DFT results

[HSE06 on r2SCAN geometries] amorphous Ga-Zn oxide (Ga:Zn = 1:1), O atom (neighbours Ga at 1.79 Å (which has 4 O), Zn at 1.92 Å (4 O), Zn at 1.97 Å (4 O); 2.52 Å from the defect) at an O vacancy holding one H (charge -1; as H on metal; the missing O was bonded to 2 Ga and 1 Zn; nearest metals Ga at 1.2 Å, Ga at 1.8 Å, Zn at 2.1 Å, Ga at 3.4 Å and Ga at 3.7 Å) (remark: such values missed their lab check; a learned potential made the glass; metals trap two of the electrons; the sign means little, as η is near 1): ¹⁷O NMR quadrupolar coupling parameter C_Q = -6.45 MHz, EFG asymmetry parameter η = 0.93